According to GFN1-xTB (tight binding), neutral Ge on the C site in cubic Si4Ge3C in P-43m (32-atom host supercell) has a density of states within about 0.4 eV of the Fermi level of 0.110 states/eV per atom.
At the GGA-PBE level, substitutional Fe on the Ni site in tetragonal nickel monoaluminide in P4/mmm (doped with 12.5% iron and biaxially strained by -1% in the (001) plane) shows a density of states within about 0.4 eV of the Fermi level of 0.490 states/eV per atom, a spin polarisation near the Fermi level of -1.78 %, a net spin moment of the cell of 1.18 μB and a largest spin moment on one atom of 0.916 μB.
At the GGA-PBEsol level, hexagonal BiCu in P63/mmc (remark: doubtful) shows a density of states within about 0.4 eV of the Fermi level of 0.414 states/eV per atom.
According to DFT-LDA, substitutional In on the Al site in Ti5Al2C3 MAX phase (doped with 25% indium) has a density of states within about 0.4 eV of the Fermi level of 0.344 states/eV per atom.
According to DFT-LDA, substitutional Sb on the Ni site in tetragonal nickel chromite in I41/amd (1 in every 4 substituted) has a density of states within about 0.4 eV of the Fermi level of 0.484 states/eV per atom, a spin polarisation near the Fermi level of 92.25 %, a net spin moment of the cell of 18.98 μB and a largest spin moment on one atom of 2.725 μB.
At the GGA-PBEsol level, substitutional Al on the Ga site in cubic Be4ReGa in F-43m (1 in every 4 substituted) shows a density of states within about 0.4 eV of the Fermi level of 0.479 states/eV per atom.
According to optB88-vdW, substitutional Cl on the S site (next to 3 Zr) in trigonal ZrWS2Se2 in P3m1 (doped with 25% chlorine) has a density of states within about 0.4 eV of the Fermi level of 0.331 states/eV per atom.
According to rVV10, tetragonal WReO6 in P4/mmm has a density of states within about 0.4 eV of the Fermi level of 0.175 states/eV per atom.